Computed values

adsorbed C6H6 on Ru(10-15)
functional: rev-vdW-DF2
remark: this method missed its lab check on binding energies
G_ads (harmonic), 10 Pa, 200 °C: -1.35 eV
G_ads (harmonic), 10 Pa, 300 °C: -1.10 eV
G_ads (harmonic), 10 Pa, 400 °C: -0.85 eV

AlF3 adsorbed on Mo(110)
functional: optB88-vdW//rev-vdW-DF2
remark: the same calculation in rev-vdW-DF2 missed its lab check on binding energies
G_ads (harmonic), 10 Pa, 200 °C: -0.75 eV
G_ads (harmonic), 10 Pa, 300 °C: -0.51 eV
G_ads (harmonic), 10 Pa, 400 °C: -0.27 eV